Calculated properties

[hybrid DFT (HSE06)] tetragonal Ga1 In1 Na2 S4 [I4̄2m]: calculated bandgap = 2.6 eV
[DFT (r2SCAN)] orthorhombic Fe2 O1 Te3 Zn2 [C222] (remark: doubtful: it relaxed to a cell whose proportions differ from the given one's by over 8%): total magnetic moment per atom = 0.0 μB per atom
[DFT (PBEsol)] BaCu2Si2N [Fmmm]: density of states within about 0.4 eV of the Fermi energy = 0.315 states/eV per atom, highest Gamma-point phonon wavenumber of the calculated cell = 947.0 cm^-1
[TPSS] tetragonal Cs2 Mg2 P1 Sb1 [P4mm]: cell volume per atom = 34 Å³/atom
[hybrid DFT (HSE06)] Ag2ZnSiSe2S2 [C2]: electron effective mass m* = 0.19 m_0
[PET-MAD-S 1.6 (machine-learned potential)] tetragonal Au1 Pd2 Zn3 [P4/mmm], at 10 GPa (remark: without LO-TO splitting): ω_max(Γ) = 228 cm^-1
[DFT (PBEsol)] trigonal Ba1 Cu2 Ge2 Lu1 [P3̄m1] (remark: without LO-TO splitting): ω_max(Γ) = 215 cm^-1
[SCAN] tetragonal Ge1 Mn2 Pt1 [P4/mmm]: total magnetic moment per atom = 2.0 μB per atom
[PET-MAD-S 1.6 (machine-learned potential)] BeAl2Te3Se [P1], -3% uniaxial strain along [100]: energy difference ΔE with respect to the unstrained lattice = 3.344 meV/atom, longitudinal stress in uniaxial tension (+) or compression (−) = -1.260 GPa
[DFT (r2SCAN)] rhombohedral Cd1 Hg2 Se5 Zn2 [R3m], ε_biax = +3.6% in the (0001) plane: cell volume per atom = 28 Å³/atom
[DFT (PBEsol)] tetragonal ordered Zr₂Si₀.₂₅Ge₀.₇₅ [P422]: density of states within about 0.4 eV of the Fermi energy = 0.570 states/eV per atom, shear modulus (VRH average) = 88.57 GPa, Young's modulus E in the Hill approximation = 216.7 GPa, highest Gamma-point phonon wavenumber of the calculated cell = 322.4 cm^-1, ΔE_mix vs. I4/mcm Zr₂Si and I4/mcm Zr₂Ge = 1.049 meV/atom, Poisson's ratio (Voigt–Reuss–Hill average) = 0.223
[DFT (r2SCAN)] RuCuZn2 [P4/mmm]: density of states within about 0.2 eV of the Fermi energy = 0.364 states/eV per atom, mean carrier speed at the Fermi energy = 4.989 10⁵ m/s, directionally averaged bare plasma frequency = 4.882 eV, free-carrier plasma energy in the ab plane = 5.108 eV, c-axis Drude plasma frequency = 4.395 eV, direction-averaged resistivity scaling figure of merit (ρ0λ) = 12.13 10⁻¹⁶ Ω m²
[SevenNet-l3i5 (machine-learned potential)] tetragonal F1 Li1 Rb2 Te1 [P4/mmm]: ΔEf = -1.5 eV/atom
[MACE-MPA-0 (machine-learned potential)] monoclinic Cu3 Na1 O2 [P2] (remark: without LO-TO splitting): ω_max(Γ) = 642 cm^-1
[hybrid DFT (HSE06)] tetragonal Hg2 Mg2 Se3 Te1 [P4̄m2], ε_biax = -0.8% in the (100) plane: cell volume per atom = 29 Å³/atom
[DFT (r2SCAN)] Ge5Si2C [P3m1]: a-axis lattice constant = 3.790 Å, c lattice constant = 12.43 Å, density = 4.634 g cm⁻³, average nearest-neighbor distance ⟨dNN⟩ = 2.231 Å
[DFT (r2SCAN)] cubic Ir1 P1 S1 [P2₁3]: calculated bandgap = 2.1 eV
[HSEsol] orthorhombic Al1 B2 Ga1 P4 [Amm2]: calculated bandgap = 1.4 eV
[DFT (r2SCAN)] Mg2SSe [P-4m2], +0.5% biaxial strain in the (100) plane: energy difference ΔE with respect to the unstrained lattice = 0.330 meV/atom, direction-averaged in-plane stress σip (positive for tension) = 0.467 GPa
[DFT (PBEsol)] cubic Ag3 K1 Se4 Ti1 [P4̄3m]: hole effective mass (harmonic mean over directions) = 0.591 m_0, elastic tensor component C11 = 52.80 GPa, elastic tensor component C12 = 27.49 GPa, elastic tensor component C44 = -0.06 GPa, shear modulus (VRH average) = 2.97 GPa
[hybrid DFT (HSE06)] tetragonal SiS2 [I-42d]: calculated bandgap = 4.2 eV
[mBEEF] Mg3ZnSe4 [R-3m], at 2.5 GPa: cell volume per atom = 19 Å³/atom
[DFT (PBEsol)] rhombohedral ordered Cd₀.₈Mg₀.₂S [R3m]: lowest optical-branch frequency at the BZ center (negative for an imaginary mode) = 29.44 cm^-1
[DFT (PBEsol)] cubic Cl6 Fr1 Rb1 Ti1 [F4̄3m], keeping the FrCsTiCl₆ lattice: static relative permittivity = 9
[HISS] rhombohedral ordered Ge₀.₇₅Sn₀.₂₅ [R3m]: calculated bandgap = 0.0 eV
[HISS] antiperovskite Ti₃InN (remark: without LO-TO splitting): ω_max(Γ) = 593 cm^-1
[DFT (r2SCAN)] Mg2AuGaSe4 [I-42m]: ΔEf = -0.9 eV/atom
[rVV10] rhombohedral H1 I1 Te1 Ti1 [R3m]: calculated minimum vertical band gap = 1.293 eV
[r2SCAN+rVV10] Ag5Al [P4/mmm], +1.5% uniaxial strain along [100], other dimensions held: density of states within about 0.2 eV of the Fermi energy = 0.276 states/eV per atom
[DFT (r2SCAN)] monoclinic ordered Mg₀.₂₅Cd₀.₇₅S [C2/m]: density = 5.168 g cm⁻³, average nearest-neighbor distance ⟨dNN⟩ = 2.671 Å, a-axis lattice constant = 12.66 Å, cell length b = 3.815 Å, c lattice constant = 6.616 Å, interaxial angle β in the conventional cell = 100.0 degrees
[r2SCAN-L] orthorhombic Al1 Ga4 N4 Sb1 [Imm2]: cell volume per atom = 14 Å³/atom
[DFT (PBEsol)] tetragonal Cu1 Ru1 Zn1 [P4/nmm], keeping the RuCuAl lattice: lowest optical-branch frequency at the BZ center (negative for an imaginary mode) = 114.6 cm^-1